Calculated properties

## CH3CH(CH3)OH(a) → CH3C(CH3)OH(a) + H(a) on Ru(0001) precovered with 1.3 1,5-COD/nm², 1.59 nm² cell, cod: 1,5-cyclooctadiene
harmonic transition-state theory on RPBE//rev-vdW-DF2 results
remark: may be too fast, as any rise to the separated fragments isn't counted; the reactant is unbound in this method, so this means little
log10 kf(200 °C) in s⁻¹: 1.8
log10 kf(300 °C) in s⁻¹: 3.7
log10 kf(400 °C) in s⁻¹: 5.0

## reaction NiCp(NO)* → Ni(Cp)* + NO* on Al-terminated Ni2Al3(10-11)
harmonic transition-state theory on RPBE//rev-vdW-DF2 results
remark: it probably has a faster way to split; only an estimate, as no saddle converged; further bonds break past the saddle
log10 kf(200 °C) in s⁻¹: 8.9
log10 kf(300 °C) in s⁻¹: 9.6
log10 kf(400 °C) in s⁻¹: 10.0
log10(k_rev/s⁻¹) at 300 °C, per site at unit coverages: -9.8
base-10 logarithm of the reactive sticking coefficient at 300 °C: 0.0

## the reaction SiHCl3* → SiCl3* + H* on Si-terminated CoSi2(111) precovered with 0.7 iPr-dad per nm², 1.49 nm² cell, iPr-dad: 1,4-diisopropyl-1,4-diazabutadiene
harmonic transition-state theory on rev-vdW-DF2 results
remark: this method missed its lab check on clean surfaces' barriers; DFT didn't follow the whole path; may be too fast, as any rise to the separated fragments isn't counted
log10 kf(200 °C) in s⁻¹: 7.4
log10 kf(300 °C) in s⁻¹: 8.2
log10 kf(400 °C) in s⁻¹: 8.8
base-10 logarithm of the reaction probability per incident gas molecule at 300 °C, if not blocked by the layer: -3.5

## the reaction Al(CH3CH(CH2)CH3)3Cl* + Ni(tmeda)Cl* → Ni(CH3CH(CH2)CH3)(tmeda)Cl* + Al(CH3CH(CH2)CH3)2Cl* on Al-terminated NiAl(100), tmeda: tetramethylethylenediamine
harmonic transition-state theory on r²SCAN+rVV10//rev-vdW-DF2 results
remark: the same calculation in rev-vdW-DF2 missed its lab check on barriers; close to its periodic image, so may depend on the cell's size; only an estimate, as no saddle converged
log10(kf/s⁻¹) at 200 °C, per site at unit coverages: -19.9
log10(kf/s⁻¹) at 300 °C, per site at unit coverages: -14.2
log10(kf/s⁻¹) at 400 °C, per site at unit coverages: -10.2
log10(k_rev/s⁻¹) at 300 °C, per site at unit coverages: 4.8

## HCOOH* → HCOO* + H* on EtCp-precovered Ir(111) (1.9 EtCp/nm²), surface cell area 1.61 nm²
harmonic transition-state theory on optB88-vdW//rev-vdW-DF2 results
remark: the same calculation in rev-vdW-DF2 missed its lab check on clean surfaces' barriers
log10 kf(200 °C) in s⁻¹: 10.3
log10 kf(300 °C) in s⁻¹: 10.5
log10 kf(400 °C) in s⁻¹: 10.6
log10(k_rev/s⁻¹) at 300 °C, per site at unit coverages: 7.5

## SiH2I2* → SiH2I* + I* over Si-terminated tetragonal MoSi2(112) in the presence of 4.0 PF3 per nm², surface cell area 1.24 nm²
harmonic transition-state theory on RPBE//rev-vdW-DF2 results
remark: the surface itself rearranges; the layer rearranges into a lower form than its reference; an adsorbed state may be short-lived; the layer has a lower arrangement that the search missed; counts from the reactant's rearranged layer; the top may be too high, as its layer is in a higher form than the reactant's; the search may have missed a lower arrangement of the layer; only an estimate, as no saddle converged; the reactant is unbound in this method, so this means little
log10 kf(200 °C) in s⁻¹: 1.9
log10 kf(300 °C) in s⁻¹: 3.6
log10 kf(400 °C) in s⁻¹: 4.7

## surface reaction HN(CH3)2* → N(CH3)2* + H* on aluminum-terminated D023-ZrAl3(110)
harmonic transition-state theory on rev-vdW-DF2 results
remark: this method missed its lab check on barriers
log10 kf(200 °C) in s⁻¹: 4.8
log10 kf(300 °C) in s⁻¹: 6.3
log10 kf(400 °C) in s⁻¹: 7.4
log10(k_rev/s⁻¹) at 300 °C, per site at unit coverages: -0.2
base-10 logarithm of the reactive sticking coefficient at 300 °C: -0.4

## reaction Rh(CH2CHCHCH2)(Cp)* + O* → Rh(Cp)* + CH2CHCHCH2O* on Rh(211) precovered with 7.9 O per nm², surface cell area 1.78 nm²
harmonic transition-state theory on optB88-vdW//rev-vdW-DF2 results
remark: the same calculation in rev-vdW-DF2 missed its lab check on clean surfaces' barriers; the layer rearranges into a higher form than its reference, and a lower one may exist; may be too fast, as any rise to the separated fragments isn't counted
log10(kf/s⁻¹) at 200 °C, per site at unit coverages: -8.0
log10(kf/s⁻¹) at 300 °C, per site at unit coverages: -4.1
log10(kf/s⁻¹) at 400 °C, per site at unit coverages: -1.3

## Cu(C2H5)* → Cu(C2H4)* + H* on Al/Cu-terminated η2-CuAl(001) (axes b < c < a)
harmonic transition-state theory on RPBE//rev-vdW-DF2 results
remark: the barrier may be too low, as DFT didn't follow the whole path
log10 kf(200 °C) in s⁻¹: 4.2
log10 kf(300 °C) in s⁻¹: 5.8
log10 kf(400 °C) in s⁻¹: 6.9
log10(k_rev/s⁻¹) at 300 °C, per site at unit coverages: 9.5

## reaction Al(C2H5)(Cp)* → Al(Cp)* + C2H5* on Al/Ru-terminated RuAl(110)
harmonic transition-state theory on rev-vdW-DF2 results
remark: this method missed its lab check on barriers; an adsorbate's ring lies on the surface, and has nearly left its metal
log10 kf(200 °C) in s⁻¹: 7.0
log10 kf(300 °C) in s⁻¹: 7.8
log10 kf(400 °C) in s⁻¹: 8.4
log10(k_rev/s⁻¹) at 300 °C, per site at unit coverages: 10.1

## the reaction MoCp(CO)2(NO)* → Mo(cyclo[CCHCHCHCH])(CO)2(NO)* + H* on Mo(110) precovered with 9.1 NH per nm², 1.75 nm² cell
harmonic transition-state theory on r²SCAN+rVV10//rev-vdW-DF2 results
remark: the same calculation in rev-vdW-DF2 missed its lab check on clean surfaces' barriers; the layer has a lower arrangement that the search missed; the barrier may be too high, as the path starts above the reactants' lowest state; may be too fast, as any rise to the separated fragments isn't counted
log10 kf(200 °C) in s⁻¹: -9.6
log10 kf(300 °C) in s⁻¹: -5.6
log10 kf(400 °C) in s⁻¹: -2.7
base-10 logarithm of the reaction probability per incident gas molecule at 300 °C, if not blocked by the layer: 0.0

## the reaction SiH3N(CH3)2* → SiH2N(CH3)2* + H* on Ru/Si-terminated CsCl-type RuSi(110) precovered with 4.1 N(CH3)2 per nm², 0.97 nm² cell
harmonic transition-state theory on RPBE//rev-vdW-DF2 results
remark: the surface itself rearranges; the layer rearranges into a higher form than its reference, and a lower one may exist; a pose with a barely broken bond is lower; an adsorbed state may be short-lived; an earlier saddle may be higher; may be too fast, as any rise to the separated fragments isn't counted; the reactant is unbound in this method, so this means little
log10 kf(200 °C) in s⁻¹: 13.0
log10 kf(300 °C) in s⁻¹: 13.1
log10 kf(400 °C) in s⁻¹: 13.1

## TiF4(ads) → TiF3(ads) + F(ads) on Al3Ti(110) (Al termination, H precoverage 17.1 nm⁻²), surface cell area 1.4 nm²
harmonic transition-state theory on RPBE//rev-vdW-DF2 results
remark: the layer rearranges into a higher form than its reference, and a lower one may exist; the search may have missed a lower arrangement of the layer; may be too fast, as any rise to the separated fragments isn't counted
log10 kf(200 °C) in s⁻¹: 0.3
log10 kf(300 °C) in s⁻¹: 2.2
log10 kf(400 °C) in s⁻¹: 3.5
base-10 logarithm of the reaction probability per incident gas molecule at 300 °C, if not blocked by the layer: -11.0

## surface reaction RhCl(CO)2(ads) → Rh(CO)2(ads) + Cl(ads) on Al/Rh-terminated RhAl(110) initially covered with 11.9 H adatoms per nm², surface cell area 1.01 nm²
harmonic transition-state theory on optB88-vdW//rev-vdW-DF2 results
remark: the same calculation in rev-vdW-DF2 missed its lab check on clean surfaces' barriers; the barrier may be too high, as the path starts above the reactants' lowest state; the saddle has no imaginary mode on a rigid slab; may be too fast, as any rise to the separated fragments isn't counted
log10 kf(200 °C) in s⁻¹: 6.3
log10 kf(300 °C) in s⁻¹: 7.6
log10 kf(400 °C) in s⁻¹: 8.4
base-10 logarithm of the reaction probability per incident gas molecule at 300 °C, if not blocked by the layer: 0.0

## reaction [CH3][N]1[SiH]2[N]([CH3])[C]12[CH3]* → cyclo[C(CH3)N(CH3)SiHN(CH3)]* on Ni/Si-terminated NiSi(010) (axes b < a < c)
harmonic transition-state theory on optB88-vdW//rev-vdW-DF2 results
remark: the same calculation in rev-vdW-DF2 missed its lab check on barriers; a pose with a barely broken bond is lower; it probably has a faster way to split; an earlier saddle may be higher; further bonds break past the saddle
log10 kf(200 °C) in s⁻¹: 12.7
log10 kf(300 °C) in s⁻¹: 12.7
log10 kf(400 °C) in s⁻¹: 12.8

## SiFI2(ads) → SiI2(ads) + F(ads) on HfSi(210) (Si termination, b < c < a setting)
harmonic transition-state theory on optB88-vdW//rev-vdW-DF2 results
remark: the same calculation in rev-vdW-DF2 missed its lab check on barriers
log10 kf(200 °C) in s⁻¹: 5.7
log10 kf(300 °C) in s⁻¹: 6.9
log10 kf(400 °C) in s⁻¹: 7.8
log10(k_rev/s⁻¹) at 300 °C, per site at unit coverages: 4.8

## reaction AlCl3* → AlCl2* + Cl* on Al-terminated θ-CuAl2(001) precovered with 3.8 (Cp) per nm², surface cell area 1.83 nm²
harmonic transition-state theory on optB88-vdW//rev-vdW-DF2 results
remark: the same calculation in rev-vdW-DF2 missed its lab check on clean surfaces' barriers; the surface itself rearranges; the layer rearranges into a higher form than its reference, and a lower one may exist; the search may have missed a lower arrangement of the layer; only an estimate, as no saddle converged; may be too fast, as any rise to the separated fragments isn't counted
log10 kf(200 °C) in s⁻¹: -4.1
log10 kf(300 °C) in s⁻¹: -1.4
log10 kf(400 °C) in s⁻¹: 0.6

## NiCl2(ads) → NiCl(ads) + Cl(ads) on NiSi2(111) (Si termination, H precoverage 7.8 nm⁻²), surface cell area 1.15 nm²
harmonic transition-state theory on RPBE//rev-vdW-DF2 results
remark: the layer rearranges into a higher form than its reference, and a lower one may exist; it may split as it lands
log10 kf(200 °C) in s⁻¹: 7.3
log10 kf(300 °C) in s⁻¹: 8.2
log10 kf(400 °C) in s⁻¹: 8.8

## the reaction SiI2CH3* → SiICH3* + I* on Si-terminated C49-TiSi2(021) (axes a < c < b)
harmonic transition-state theory on RPBE//rev-vdW-DF2 results
remark: the surface itself rearranges
log10 kf(200 °C) in s⁻¹: 7.1
log10 kf(300 °C) in s⁻¹: 8.1
log10 kf(400 °C) in s⁻¹: 8.8
log10(k_rev/s⁻¹) at 300 °C, per site at unit coverages: 2.5